We ran HSE06 on r2SCAN geometries on Pb-doped 3C-SiC (F-43m, 7.6×10²⁰ cm⁻³, 1.56% of Si sites substituted) (periodic dopants in charge state q = 0, undoped lattice parameters from r2SCAN, w/o SOC) (remark: not checked against measurements) and found that its band velocity relative to the undoped band's (corrected for the array's band folding, conduction band, at the level that one electron per dopant would reach) is 0.99, its spectral weight kept by the unfolded band (conduction band, at the level that one electron per dopant would reach) is 98 %, its share of the band on Pb (conduction band, at the level that one electron per dopant would reach) is 1.4 % and its share of the band on the replaced atom before doping (conduction band, at the level that one electron per dopant would reach) is 1.1 %.
When diamond (Fd-3m) with 3.12% of the C atoms replaced by As (5.5×10²¹ cm⁻³) (periodic dopants in charge state q = 0, undoped lattice parameters from r2SCAN, w/o SOC) is calculated with HSE06 on r2SCAN geometries (remark: not checked against measurements), the band velocity relative to the undoped band's (corrected for the array's band folding, at the Fermi surface) is 0.97, the spectral weight kept by the unfolded band (at the Fermi surface) is 91 %, the share of the band on As (at the Fermi surface) is 15 % and the share of the band on the replaced atom before doping (at the Fermi surface) is 3.1 %.
When ZnSe (F-43m) at a substitutional Ga doping level of 3.4×10²⁰ cm⁻³ (Zn-site dopant fraction x = 1.56%) (periodic dopants in charge state q = 0, undoped lattice parameters from r2SCAN, w/o SOC) is calculated with TASK on r2SCAN geometries (remark: not checked against measurements; its carriers are neither clearly free nor bound), the band velocity relative to the undoped band's (corrected for the array's band folding, conduction band, at the level that one electron per dopant would reach) is 0.87, the spectral weight kept by the unfolded band (conduction band, at the level that one electron per dopant would reach) is 72 %, the share of the band on Ga (conduction band, at the level that one electron per dopant would reach) is 11 % and the share of the band on the replaced atom before doping (conduction band, at the level that one electron per dopant would reach) is 0.7 %.
When antimony-doped c-SrTiO3 (Pm-3m) (Sb on 6.25% of Ti sites, 1.0×10²¹ Sb atoms per cm³) (periodic dopants in charge state q = 0, undoped lattice parameters from r2SCAN, w/o SOC) is calculated with HSE06 on r2SCAN geometries (remark: not checked against measurements; forms that distort the whole host were lower), the band velocity relative to the undoped band's (corrected for the array's band folding, at the Fermi surface) is 0.98, the spectral weight kept by the unfolded band (at the Fermi surface) is 86 %, the share of the band on Sb (at the Fermi surface) is 0.2 % and the share of the band on the replaced atom before doping (at the Fermi surface) is 6.1 %.